Calculated properties

With SCAN, we obtain for Se substituting for Cl in Ca3AsCl3 (space group Pm-3m) (1 in 12) (remark: doubtful: it includes the strain energy of another functional's geometry) a substitution energy E_sub of 2.56 eV. With DFT-r2SCAN, we obtain for Mg substituting for Zn in MnZnS2 (space group Cm) (1 in 8) (remark: doubtful: it includes the strain energy of another functional's geometry) a substitution energy E_sub of -1.34 eV. With DFT (LDA), we obtain for As substituting for S (site 2 of 3) in WMoS3Te (space group P3m1) (1 in 12) (remark: doubtful: it includes the strain energy of another functional's geometry) a substitution energy E_sub of 1.58 eV. With SevenNet-l3i5 (machine-learned potential), we obtain for the Ge_Si defect (site 1 of 2) in IrPtSi2 (space group Pmn21) (1 out of 16) a substitution energy E_sub of 0.53 eV. Calculations on the In_Al defect (next to 1 N) in GaAl3N3P (space group P3m1) (1 out of 12) with DFT-PBE yield a substitution energy E_sub of 2.53 eV. Calculations on the Te_S defect (site 2 of 3) in wurtzstannite Cu2CdGeS4 (1 out of 16) with DFT-PBE yield a substitution energy E_sub of 0.86 eV. Calculations on the Si_Ge defect in Li2GeO3 (space group Cmc21) (1 out of 6) with PBE+D3(BJ) (remark: doubtful: it includes the strain energy of another functional's geometry) yield a substitution energy E_sub of -3.37 eV. With r2SCAN+D3(BJ), we obtain for the Te_I defect in K3ClI2 (space group P-3m1) (1 out of 8) a substitution energy E_sub of 2.88 eV. Calculations on Ge substituting for Al in MgScAlO4 (space group R3m) (under +0.5% of biaxial strain in the (0001) plane (on the ordered crystal's own axes), 1 in 4) with DFT-PBEsol (remark: doubtful: it includes the strain energy of another functional's geometry) yield a substitution energy E_sub of 5.39 eV. Calculations on the S_Se defect in Se (space group Pm-3m) (1 out of 64) with DFT-PBEsol (remark: doubtful) yield a substitution energy E_sub of 0.43 eV. Calculations on the Ge_Al defect in In2AlAs2Sb (space group P3m1) (1 out of 4) with DFT-PBEsol yield a substitution energy E_sub of 1.12 eV. Calculations on the F_O defect in alpha-quartz SiO2 (1 out of 18) with SevenNet-l3i5+D3(BJ) (machine-learned potential) yield a substitution energy E_sub of 2.50 eV. Calculations on Mn substituting for Co in CoNi3Al4 (space group P4/mmm) (1 in 4) with DFT-PBEsol yield a substitution energy E_sub of 0.82 eV. With DFT-PBE, we obtain for the Ti_Sc defect in thortveitite (Sc2Si2O7) (1 out of 10) a substitution energy E_sub of 2.37 eV. With MACE-MPA-0 (machine-learned potential), we obtain for the B_C defect in ScTaC2 (space group R-3m) (1 out of 14) a substitution energy E_sub of 1.22 eV. Calculations on Bi substituting for Cd (site 3 of 3) in Cd3Hg2Te5 (space group Cm) (1 in 9) with DFT-PBE (remark: doubtful) yield a substitution energy E_sub of 1.57 eV. Calculations on the Zn_Ga defect in InGaAsSb (space group Pmm2) (1 out of 8) with DFT-r2SCAN (remark: doubtful) yield a substitution energy E_sub of 0.38 eV. With DFT-PBEsol, we obtain for the Sb_Pb defect in a sheet of PbSn3O4 (1 out of 4) a substitution energy E_sub of 1.62 eV. Calculations on W substituting for Nb in TiNbSi4 (space group F222) (1 in 6) with PET-OMat-S (machine-learned potential) yield a substitution energy E_sub of 0.58 eV. With DFT-r2SCAN, we obtain for the Au_Pd defect in kotulskite (PdTe) (1 out of 16) a substitution energy E_sub of 0.91 eV. With DFT-r2SCAN, we obtain for the Te_Sb defect (next to 4 Ga) in Ga3Al3P4Sb2 (space group Pmm2) (1 out of 4) (remark: doubtful: it includes the strain energy of another functional's geometry) a substitution energy E_sub of 0.62 eV. Calculations on the Ti_Ga defect in Al3GaN4 (space group Pm-3m) (1 out of 4) with PET-OMat-S+D3(BJ) (machine-learned potential) yield a substitution energy E_sub of -2.25 eV. Calculations on the Ta_W defect in NbW2CN2 (space group P-6m2) (ε_biaxial = -2.4%, strain plane (0001) in the ordered-cell basis, doping level 1/8) with PET-MAD-S 1.6 (machine-learned potential) yield a substitution energy E_sub of -1.64 eV. With rev-vdW-DF2, we obtain for the Cl_S defect in ZrSnSSe3 (space group P3m1) (1 out of 4) (remark: doubtful: it includes the strain energy of another functional's geometry) a substitution energy E_sub of -0.24 eV.